DFT results

Formula	Space group	System	Functional	Remark	Result
a-In–Ga–Zn–O with cation ratio In:Ga:Zn = 1:1:2	-	O atom (bonded to 1 In, 1 Ga and 1 Zn at 1.84 to 2.09 Å), defect-free, quenched sample 1	r2SCAN with semicore states	such values missed their lab check; a learned potential made the glass	¹⁷O C_Q 5.92 MHz
Ge(111):F (1 F per top Ge)	-	etch step (*Ge)3GeF + HF(g) → (*Ge)2GeF2 + *GeH (HF breaking the Ge-Ge back bond), 1.25 nm² cell	rev-vdW-DF2//r2SCAN+rVV10	r2SCAN+rVV10 missed its lab check on barriers; a structure isn't fully relaxed	transition-state energy minus the sum of the isolated reactant energies 1.53 eV
amorphous gallium zinc oxide with an atomic Ga:Zn ratio of 1:1	-	O atom (neighbours Ga at 1.77 Å (which has 3 O), Ga at 1.80 Å (4 O); 2.88 Å from the defect) at an O vacancy holding two H (charge 0; as two H on metals; the missing O was bonded to 2 Ga and 2 Zn; nearest metals Ga at 1.9 Å, Zn at 2.3 Å, Zn at 2.7 Å, Zn at 3.0 Å and Ga at 3.0 Å)	HSE06 on r2SCAN geometries	such values missed their lab check; a learned potential made the glass	¹⁷O C_Q -5.44 MHz; quadrupolar asymmetry parameter η<sub>Q</sub> 0.74
0.5 ML O(3-fold hollow)/Mo(110)-(2×1)	-	C atom (in C3H9Si; bonded to 3 H and Si; one of 3 alike) of the adsorbed product of the step SiMe3(NMe2) → SiMe3* + NMe2*, coverage 0.89 per nm²	r2SCAN on r2SCAN+rVV10 geometries	the product may have lower forms	Q<sub>Bader</sub> of C (ground state) -0.77 e
interstitially incorporated Al in amorphous CaMgSi<sub>2</sub>O<sub>6</sub>	-	charge +3, Fermi level at mid-gap, mean over cells' lowest sites	PBEsol on r2SCAN geometries	not checked against measurements; a learned potential made the glass	solution energy referenced to bulk Al -2.16 eV; E<sub>sol</sub> (ref. free Al atom) -5.97 eV
reaction Ti(CH3CH(CH3)O)2* → Ti(CH3CH(CH3)O)* + CH3CH(CH3)O* on Si-terminated C54-TiSi2(111)	-	-	harmonic transition-state theory on r2SCAN+rVV10//rev-vdW-DF2	the same calculation in rev-vdW-DF2 missed its lab check on barriers	log10 k<sub>f</sub>(200 °C) in s⁻¹ 8.9; log10 k<sub>f</sub>(300 °C) in s⁻¹ 9.5; log10 k<sub>f</sub>(400 °C) in s⁻¹ 10.0; common logarithm of the rate constant of the back reaction in s⁻¹ per site, at 300 °C and unit coverages 9.8
the aqueous cleavage of the Si-C bond of SiF3-CH3 (a cluster model of a low-k organosilicate) by OH⁻	-	2 further explicit waters, etchant at 1 mol/L, associative path	ωB97M-V/SMD//B3LYP-D4	this method missed its lab check	largest free energy barrier at 25 °C measured from the reactants or any preceding minimum 141.8 kJ/mol; log10 of the Eyring rate constant per bond (s⁻¹) at 25 °C and 1 M etchant -12.0; decimal logarithm of the second-order Eyring rate coefficient per bond in dm³ mol⁻¹ s⁻¹ at 25 °C and infinite dilution -1.9
gas-phase reaction Mo(NtBu)2H(StBu) → Mo(NtBu)2 + tBuSH	-	-	transition-state theory on r2SCAN-D4//PBE0-D3(BJ)	not checked against measurements; the saddle lies below the separated products; a ground state's spin is unsure; the program warned about an electronic state; the products need a change of spin	log10 of the high-pressure-limit unimolecular rate constant k∞ in s⁻¹ at 200 °C -12.9; log10 of the high-pressure-limit unimolecular rate constant k∞ in s⁻¹ at 300 °C -7.0; log10 of the high-pressure-limit unimolecular rate constant k∞ in s⁻¹ at 400 °C -2.9
perovskite CaTiO3 with 1 Al for Ti and 1 Nb for Ti in 8 formula units	-	lowest arrangement found, stress-free, space group P-1, pseudocubic axes a ≤ b ≤ c, single domain at 0 K and fixed strain	LDA	the same calculation in r2SCAN+rVV10 missed its lab check; functionals disagree over twofold along one direction; r2SCAN+rVV10 overestimates undoped CaTiO3's permittivity	lowest principal static dielectric constant 94.6; middle principal value of the diagonalised static permittivity tensor 119; static relative permittivity ε<sub>r</sub> (maximum principal value) 144
tetragonal BaTiO<sub>3</sub>(001) film (space group P4mm) between two short-circuited SrO-terminated SrRuO<sub>3</sub>(001) electrodes	-	17 cation planes thick, ending in TiO2, cubic perovskite SrRuO3 strained to fit the film, abrupt single-domain model, with Al in place of all the outermost cations at its top interface, polarized toward the top interface, reached by spontaneous reversal from the opposite polarity, planes counted from the interface that the polarization points away from	r2SCAN+rVV10	not checked against measurements	out-of-plane polar cation–anion displacement δ<sub>z</sub> in cation plane 1 0.14 Å; out-of-plane polar cation–anion displacement δ<sub>z</sub> in cation plane 2 0.14 Å; out-of-plane polar cation–anion displacement δ<sub>z</sub> in cation plane 3 0.14 Å; out-of-plane polar cation–anion displacement δ<sub>z</sub> in cation plane 4 0.13 Å; out-of-plane polar cation–anion displacement δ<sub>z</sub> in cation plane 5 0.14 Å; out-of-plane polar cation–anion displacement δ<sub>z</sub> in cation plane 6 0.13 Å
amorphous Si<sub>3</sub>N<sub>4</sub> surface with 4.3 NH<sub>2</sub> nm⁻² and 4.3 NH nm⁻²	-	Mo(CO)6 adsorbed on a full inhibitor layer of butyltrihydroxysilane (bound by Si(nBu)(OH)3 + NH2* → SiC4H11O3* + NH3; 3.4 per nm²), 1.16 nm² cell, gas at 10 Pa	transition-state theory on optB88-vdW//r2SCAN+rVV10	not checked against measurements; one patch of a glass that a learned potential made; the slab has a lower form; with estimated vibrations	log10(equilibrium coverage) of the molecularly adsorbed species at 250 °C, as a fraction of sites and with reactions neglected -6.7
wurtzite Al0.83Sc0.17N with Y on 2.08% of the cation sites	-	stress-free, one quasi-random Al39Sc8YN48 cell, lowest unconstrained path found for polarization reversal in 48 formula units	HSE06 on r2SCAN+rVV10 geometries	not checked against measurements	polarisation switching barrier 73.3 meV per formula unit
Al	Fm-3m	F-N complex (off-center substitutional F at the Al site, interstitial N), 108-site supercell, 2.74 Å apart, sharing 1 host neighbour, F beside 3 Al, N beside 4 Al	PBEsol on rescaled r2SCAN geometries	not checked against measurements; takes r2SCAN's k-mesh correction, which is too large for this functional; may include binding to the vacancy beside F; the interaction reaches far, so further shells and periodic images may matter	pair binding energy (positive when binding is favorable) 0.313 eV
gaseous SiFCl	-	name: chlorofluorosilylene	ωB97M-V//ωB97X-D3(BJ)	-	Si 3p contribution to the orbital occupied by the extra electron at the optimized anion geometry 86 %; Cl 3p contribution to the orbital occupied by the extra electron at the optimized anion geometry 6 %; F 2p contribution to the orbital occupied by the extra electron at the optimized anion geometry 5 %; rms radius of the anion orbital holding the extra electron after geometry relaxation 2.0 Å
bare TiN(100) vs. amorphous SiO<sub>2</sub> (4.1 OH nm⁻²)	-	initial uptake of tricarbonyl(trimethylenemethane)ruthenium after the inhibitor acetylacetone (enol) (100 Pa; a full layer wherever it stays), precursor at 10 Pa	transition-state theory on r2SCAN+rVV10 (no better than guessing on published processes)	this method missed its lab check on sticking probabilities; first steps on ideal surfaces, not a film's selectivity; one patch of a glass that a learned potential made; the reference surface relaxed to a lower form; the slab has a lower form; this approach missed its lab check on selectivity; uptake on TiN(100) may be too low	base-10 logarithm of the TiN(100)-to-SiO<sub>2</sub> uptake rate ratio at 150 °C -31.6
diamond cubic Si	Fd-3m	Ga–C complex (Ga<sub>Si</sub>–C<sub>i</sub>), charge 0, spin 1/2, about C2v symmetry, nucleus: Si with 4 Si at 2.35 to 2.36 Å, 8.95 Å from the atom with the most spin, mean of 4 alike	PBEsol on HSE06 geometries	-	Voronoi spin population of the atom 0.003 electrons